{"formula": "InGaZnO4", "case": "recoiling O atom, layered Ga/Zn-ordered phase, axes b < a < c, first shell 1 Ga and 3 In, N = 182, 0 K, initial velocity along [-0.05 1 0.05], 39° from the nearest neighbour bond, O atom 3.3 Å along the track at 0.5 Å impact parameter, one trajectory, recoil energy 15.7 eV", "xc": "r²SCAN molecular dynamics", "remark": "may be off, as a trajectory didn't conserve energy well", "displacement of the primary knock-on atom from its lattice site at 2.45 fs [angstrom]": 0.34, "displacement of the primary knock-on atom from its lattice site at 4.09 fs [angstrom]": 0.55, "displacement of the primary knock-on atom from its lattice site at 5.75 fs [angstrom]": 0.76, "displacement of the primary knock-on atom from its lattice site at 8.38 fs [angstrom]": 1.05, "displacement of the primary knock-on atom from its lattice site at 12.39 fs [angstrom]": 1.42, "displacement of the primary knock-on atom from its lattice site at 19.08 fs [angstrom]": 1.95}
{"formula": "GaP", "sg": "#216", "case": "recoiling P atom, 4-fold coordinated by Ga, 144 atoms in the cell, 0 K, knock-on direction ≈3° from [100] and 52° from an outward bond vector, Ga atom 4.2 Å ahead and 1.8 Å off that line, one run with recoil energy 13.1 eV", "xc": "r²SCAN molecular dynamics", "displacement of the primary knock-on atom from its lattice site at 40.29 fs [angstrom]": 2.54, "displacement of the primary knock-on atom from its lattice site at 57.7 fs [angstrom]": 3.06, "displacement of the primary knock-on atom from its lattice site at 89.01 fs [angstrom]": 3.48, "displacement of the primary knock-on atom from its lattice site at 130.75 fs [angstrom]": 3.87, "displacement of the primary knock-on atom from its lattice site at 193.36 fs [angstrom]": 4.51, "displacement of the primary knock-on atom from its lattice site at 292.49 fs [angstrom]": 4.61}
{"formula": "WSe2", "case": "recoiling Se atom, 2H polytype, bonded to 3 W, 150-atom supercell at 0 K, r2SCAN+rVV10 lattice, recoil along [-0.11 -0.89 1 -0.55], 104° off a bond direction, passing 1.2 Å from the Se atom 4.9 Å ahead, single trajectory at 11.9 eV recoil", "xc": "r²SCAN molecular dynamics", "remark": "may be off, as a trajectory didn't conserve energy well", "displacement of the primary knock-on atom from its lattice site at 7.21 fs [angstrom]": 0.38, "displacement of the primary knock-on atom from its lattice site at 9.37 fs [angstrom]": 0.50, "displacement of the primary knock-on atom from its lattice site at 13.8 fs [angstrom]": 0.72, "displacement of the primary knock-on atom from its lattice site at 18.44 fs [angstrom]": 0.94, "displacement of the primary knock-on atom from its lattice site at 28.54 fs [angstrom]": 1.38, "displacement of the primary knock-on atom from its lattice site at 43.22 fs [angstrom]": 1.94}
{"formula": "Si2N2O", "case": "recoiling O atom, sinoite structure, axes c < b < a, bonded to 2 Si, 200-atom cell at 0 K, kicked about 3° off the line of one of its bonds, towards that neighbour, 3° from pointing at a bonded neighbour, 84° from the c axis, on a line that passes 0.1 Å from the Si atom 1.6 Å ahead, one trajectory after a recoil of 51.4 eV", "xc": "r²SCAN molecular dynamics", "remark": "the pseudopotentials are a few % off in the closest collision", "displacement of the primary knock-on atom from its lattice site at 2.72 fs [angstrom]": 0.63, "displacement of the primary knock-on atom from its lattice site at 3.69 fs [angstrom]": 0.76, "displacement of the primary knock-on atom from its lattice site at 5.53 fs [angstrom]": 0.77, "displacement of the primary knock-on atom from its lattice site at 8.25 fs [angstrom]": 0.57, "displacement of the primary knock-on atom from its lattice site at 12.44 fs [angstrom]": 0.28, "displacement of the primary knock-on atom from its lattice site at 18.46 fs [angstrom]": 0.54}
{"formula": "InGaAs2", "case": "recoiling In atom, CuAu-ordered zinc blende structure, bonded to 4 As, 144-atom cell at 0 K, kicked about 3° off [100], 56° from pointing at a bonded neighbour, on a line that passes 1.9 Å from the As atom 4.5 Å ahead, one trajectory after a recoil of 18.8 eV", "xc": "r²SCAN molecular dynamics", "displacement of the primary knock-on atom from its lattice site at 7.02 fs [angstrom]": 0.39, "displacement of the primary knock-on atom from its lattice site at 11.11 fs [angstrom]": 0.62, "displacement of the primary knock-on atom from its lattice site at 15.31 fs [angstrom]": 0.84, "displacement of the primary knock-on atom from its lattice site at 21.85 fs [angstrom]": 1.17, "displacement of the primary knock-on atom from its lattice site at 33.38 fs [angstrom]": 1.73, "displacement of the primary knock-on atom from its lattice site at 50.39 fs [angstrom]": 2.52}
{"formula": "AlSb", "sg": "#216", "case": "recoiling Al atom, E_recoil = 9.95 eV, single run, T = 0 K, N = 144 atoms, CN = 4 (Sb), PKA direction [-1 1 0.2], 43° off the PKA→Sb bond vector, impact parameter b = 0.6 Å to Al 4.3 Å ahead", "xc": "r²SCAN molecular dynamics", "displacement of the primary knock-on atom from its lattice site at 408.7 fs [angstrom]": 5.09, "displacement of the primary knock-on atom from its lattice site at 608.36 fs [angstrom]": 5.27}